Simulation summary

Calculations on interstitial B (Bᵢ) in fluorite CaF₂ with hybrid DFT (HSE06) (remark: a lower state may be missing; the host's gap may be too narrow; this method missed its lab check) yield a (3+/+) transition level above the valence band of 5.72 eV, a (3+/+) transition level below the conduction band of 3.72 eV, a (+/0) donor level above the valence band of 6.59 eV, a (+/0) donor level below the conduction band of 2.85 eV, a (0/-) acceptor level above the valence band of 7.14 eV and a (0/-) acceptor level below the conduction band of 2.30 eV. Calculations on substitutional C on the S site (C_S) in hawleyite (CdS) with r²SCAN with HSE06 band edges yield a (0/-) acceptor level above the valence band of 1.15 eV and a (0/-) acceptor level below the conduction band of 0.96 eV. With PBEsol on rescaled r²SCAN geometries, we obtain for a pair of substitutional titanium (replacing aluminum) and interstitial hydrogen atoms in Al₂Cu [I4/mcm] (θ phase structure, 96-site supercell, 1.83 Å apart, sharing 3 host neighbours, H beside 3 Al) (remark: not checked against measurements; the interaction reaches far, so further shells and periodic images may matter) a binding energy Eb (positive values indicate an attractive interaction) of 0.239 eV. Calculations on an O atom (bonded to 1 In and 3 Zn at 1.96 to 2.15 Å) in amorphous InGaZnO4 of low density (4.75 g/cm³) (defect-free, quenched sample 6) with r²SCAN with semicore states (remark: such values missed their lab check; a learned potential made the glass) yield an electric quadrupole coupling constant C_Q of the O-17 nucleus of -1.73 MHz. With r²SCAN on PBEsol geometries, we obtain for interstitial H at the 1/2⟨110⟩ edge dislocation in Rh [Fm-3m] (Burgers vector 1/2⟨110⟩, line along ⟨112⟩, glide plane (111), one defect per 9.3 Å of line) (remark: this method missed its lab check in other metals) a defect–dislocation binding energy, positive for attraction of 0.25 eV. Calculations on Cl substituted for Si at the Σ3 (112)[1-10] STGB in cubic fluorite-type CoSi₂ (solute concentration at the boundary of 1 atom/1.04 nm²) with DFT (r2SCAN) (remark: not checked against measurements; the fracture surfaces are metastable) yield a Rice-Wang change in work of separation per solute atom, solute at its most stable site on either fracture surface (negative if embrittling) of -3.42 eV, a work of separation with solute minus that without, per area (solute at the most stable site of either fracture surface) of -0.53 J/m2 and an E_seg^FS (substitutional in bulk CoSi₂ → lowest-energy site on either fracture surface, negative = bound) of -4.59 eV. Calculations on atomic H adsorbed on Al/Ni-terminated NiAl(110) precovered with 2.4 (Cp) per nm² (simulation cell of 1.64 nm² in the surface plane) with r²SCAN+rVV10//rev-vdW-DF2 (remark: the same calculation in rev-vdW-DF2 missed its lab check on clean surfaces; the search may have missed a lower arrangement of the layer; the clean surface's cell may differ in width) yield a change in E_ads with respect to the pristine surface (positive = less strongly bound) of 0.02 eV. With DFT (PBEsol), we obtain for randomly placed interstitial O atoms in NiSi2 [Fm-3m] (2.9 per 100 lattice sites) a minimum interatomic distance r_min for O-O pairs of 2.71 angstrom, a minimum interatomic distance r_min for O-Ni pairs of 1.88 angstrom, a minimum interatomic distance r_min for O-Si pairs of 1.68 angstrom, a minimum interatomic distance r_min for Ni-Ni pairs of 3.41 angstrom, a minimum interatomic distance r_min for Ni-Si pairs of 2.15 angstrom and a minimum interatomic distance r_min for Si-Si pairs of 2.41 angstrom. Calculations on HfCl4 adsorbed on 4H-SiC(0001) surface with one OH group bonded to each topmost Si (A = 0.98 nm², P = 10 Pa) with transition-state theory on rev-vdW-DF2//r²SCAN+rVV10 (remark: not checked against measurements; on the hexagonally stacked one of this polytype's two terraces) yield a log10 θeq of the intact molecule at 250 °C, neglecting reactions of -6.4. With transition-state theory on optB88-vdW//r²SCAN+rVV10, we obtain for the reaction [C5H7O2]* + WCl5 → Cl* + [C5H7O2]WCl4* at a full inhibitor layer of acetylacetone (enol) (bound by Hacac → C5H7O2* + ½ H2; 2.7 per nm²) on bare W(110) (1.48 nm² cell, gas at 10 Pa) (remark: not checked against measurements; from a constrained structure, not a true saddle; the adsorbed precursor is ionized, so this holds only at about one per cell; the product can fall back, so it assumes a further step that takes 1 s; the top may be a constrained point on the way into the layer; with estimated vibrations) a log10 of net reaction events per site per second at 250 °C, disregarding competing reactions of -7.7, a log10 of net reaction events per site per second at 400 °C, disregarding competing reactions of -9.1 and a log10 of net reaction events per site per second at 550 °C, disregarding competing reactions of -9.9. Calculations on Mo(110) slab carrying adsorbed Mo(cyclo[CCHCHCHCH]) with RPBE//rev-vdW-DF2 (remark: the same calculation in rev-vdW-DF2 missed its lab check) yield a formation energy E_f with respect to solid molybdenum and gaseous CH₄ and H₂ of 6.75 eV. With DD-r²SCAN + one-dimensional multiphonon theory with HSE06 coupling, we obtain for interstitial Pt (Ptᵢ) in quartz (SiO₂) [P3₂21] (spin magnetic moments of 1 and 0 μB in charge states -1 and -2, respectively, metastable in charge state -2) (remark: one charge is never the lowest (negative U); the repulsion is overstated; such values missed their lab check badly, and real capture can be far faster) a direct MPE electron capture cross section at room temperature (initial charge -1) of 2.1e-18 cm².